According to DFT (r2SCAN), an O atom (bonded to 1 In and 3 Zn; to 3 Zn without the defect; 2.53 Å from the defect) at interstitial H (charge -1; as H on metal; nearest metals Zn at 1.6 Å, Zn at 1.9 Å, Zn at 2.6 Å, Zn at 2.8 Å and Zn at 2.9 Å) in amorphous InGaZnO_x (In/Ga/Zn molar ratio 1/1/4) (remark: not checked against measurements; a learned potential made the glass; usually not the lowest form at this charge; includes a lasting rearrangement of the glass; without the cell's charged background, about 0.2 eV higher per unit of positive charge; with the core hole its sign may differ) has an initial-state O 1s binding-energy shift (relative to its element's mean in the defect-free film) of -0.02 eV and an initial-state O 1s binding-energy shift (relative to the same atom without the defect) of 0.27 eV. According to r2SCAN with half a core hole, an O atom (neighbours Ga at 1.92 Å (which has 4 O), Zn at 1.99 Å (4 O), In at 2.15 Å (5 O), In at 2.48 Å (6 O); 2.55 Å from the defect) at an O vacancy (charge 0; the missing O was bonded to 2 In, 1 Ga and 1 Zn; nearest metals In at 1.4 Å, Ga at 1.7 Å, Zn at 2.5 Å, In at 2.5 Å and In at 3.7 Å) in amorphous In-Ga-Zn oxide (In:Ga:Zn = 3:1:1) (1 eV broadening, energy scale calibrated to ZnO's measured peak) (remark: not checked against measurements; a learned potential made the glass) has a peak cross-section of the O K-edge absorption (1st of 2 peaks) of 1.14 Mb and a peak cross-section of the O K-edge absorption (2nd of 2 peaks) of 0.93 Mb. At the PBE0-D3(BJ)/SMD//B3LYP-D4 with no outer waters level, the aqueous conversion of [Cu(C4H5NO4)(H2O)]⁻ (distorted T-shaped, singlet, ligand bound by 1 amine N and 1 carboxyl O) to [Cu(C4H6NO4)(OH)]⁻ (linear, singlet, ligand bound by 1 carboxyl O, protonated at amine N) (balanced by liquid water; ligand, in any protonation state: iminodiacetate) (remark: not checked against measurements) shows a standard Gibbs energy change at 25 °C of 15.4 kJ/mol. According to transition-state theory on r2SCAN+rVV10, one Ar atom in glassy Si₂N₂O (bottleneck in one glass model, ring made of 5 Si, 4 N and 1 O atoms, centred 2.05 Å from the nearest unperturbed host atom, closest guest–host contact Ar–Si at 2.43 Å) (remark: not checked against measurements; a learned potential made the glass; uncertain by an order of magnitude or more; a real film may be far more permeable) has a log10 of the permeability in mol/(m s Pa) (that cell's, dilute gas, 25 °C) of -96.7, a log10 of the permeability in mol/(m s Pa) (that cell's, dilute gas, 200 °C) of -66.3, a log10 of the permeability in mol/(m s Pa) (that cell's, dilute gas, 400 °C) of -51.0 and a log10 of the permeability in mol/(m s Pa) (that cell's, dilute gas, 900 °C) of -35.4. At the HISS level, the B_Si–V_C pair in 4H-SiC (at the hexagonal C site and the quasi-cubic Si site, total magnetic moment 0 μB (charge +1) and 1 μB (charge 0), metastable state of charge +1) shows a mass-weighted displacement ΔQ between the charge states (+1/0) of 1.57 amu^½ Å and a largest displacement of an atom between the charge states (+1/0) of 0.17 Å. According to r2SCAN+rVV10, the reaction N(g) → N(surface) on N adsorbed on clean Cu(100), coverage 15.8 nm⁻² (A = 1.01 nm² per surface cell) (remark: this method missed its lab check; a rebuilt layer, which a real surface needn't reach) has a mean reaction energy (from zero up to this coverage) of -4.09 eV. At the CCSD(T)//PBE0-D3(BJ) level, the gas-phase reaction cyclo[CH(CH3)CH2CH2CH2CH2CH2] → cyclo[CH2CH2CH2CH2CH2CH] + CH3 shows a reaction enthalpy at 298 K of 371.3 kJ/mol. At the scalar-relativistic LDA level, a neutral Ne atom interacting with a neutral W atom in vacuum (CM-frame energies, classical scattering off the repulsive wall of the lowest electronic state found) (remark: not checked against measurements) shows a momentum-transfer cross section (at 100 eV) of 3.24 Å², a momentum-transfer cross section (at 300 eV) of 1.94 Å², a momentum-transfer cross section (at 1000 eV) of 1.03 Å² and a momentum-transfer cross section (at 3000 eV) of 0.513 Å². According to rev-vdW-DF2//r2SCAN+rVV10, EtOH adsorbed on bare Ge(100), with buckled dimers (p(2×2)) (intact molecule, surface coverage 0.78 nm^-2) (remark: the same calculation in r2SCAN+rVV10 missed its lab check) has an adsorption energy (negative if bound) of -0.76 eV. According to ωB97M-V//PBE0-D3(BJ), the gas-phase reaction SiCl3(OAc) → SiCl3 + OAc (remark: not checked against measurements) has a bond dissociation enthalpy at 298 K of 495.1 kJ/mol, a Gibbs energy of reaction at 298 K and 1 bar of 438 kJ/mol, a Gibbs energy of reaction at 500 K and 1 bar of 398 kJ/mol and a Gibbs energy of reaction at 700 K and 1 bar of 358 kJ/mol. At the HSE06 on r2SCAN geometries level, an O atom (bonded to 2 In and 2 Zn; 3.64 Å from the defect) at an O vacancy holding one H (charge +1; as H on metal; the missing O was bonded to 1 Ga and 2 Zn; nearest metals Ga at 1.5 Å, Zn at 2.0 Å, Zn at 2.6 Å, Ga at 2.9 Å and Ga at 2.9 Å) in amorphous phase of InGaZnO₄ (3 K/ps quench) (remark: such values missed their lab check; a learned potential made the glass; includes a lasting rearrangement of the glass) shows a quadrupole coupling C_Q of ¹⁷O of -2.21 MHz. According to transition-state theory on optB88-vdW//r2SCAN+rVV10, aniline adsorbed on Si-H/NH-terminated β-Si₃N₄(0001) (6.0 and 6.0 nm⁻², respectively) (slab cell with a surface area of 1.50 nm²) (remark: not checked against measurements) has a Arrhenius activation energy of molecular desorption (250 °C) of 0.64 eV, a log10 of the rate constant of molecular desorption in s⁻¹ (150 °C) of 9.3, a log10 of the rate constant of molecular desorption in s⁻¹ (250 °C) of 10.8, a log10 of the rate constant of molecular desorption in s⁻¹ (350 °C) of 11.8 and a log10 of the rate constant of molecular desorption in s⁻¹ (450 °C) of 12.4. At the RPBE//rev-vdW-DF2 level, CH₃C(CH₂)N_ads → CH₃CCH₂_ads + N_ads on aluminum-terminated theta-phase CuAl₂(001) (remark: not checked against measurements) shows a reaction energy (each species adsorbed separately) of -0.46 eV. According to ωB97M-V//ωB97X-D3(BJ), the WH₃ + H⁻ channel of DEA to gaseous WH₄ (remark: not checked against measurements) has a thermochemical threshold energy at 0 K of 2.19 eV. According to r2SCAN+rVV10//rev-vdW-DF2, Al(CH₃)₃I/Mo(111) (remark: the same calculation in rev-vdW-DF2 missed its lab check) has a formation energy (against Al(s), CH4(g), HI(g) and H2(g)) of -1.94 eV. According to r2SCAN-D4/SMD//B3LYP-D4 with no outer waters, the reaction [Cr(NH₃)₅(H₂O)]³⁺ + NH₃ ⇌ [Cr(NH₃)₆]³⁺ + H₂O in aqueous solution (remark: the same calculation in ωB97M-V/SMD missed its lab check; the method's mean absolute error on like measurements is 8.8 log units) has a log10 of the binding constant at 25 °C of 4.9.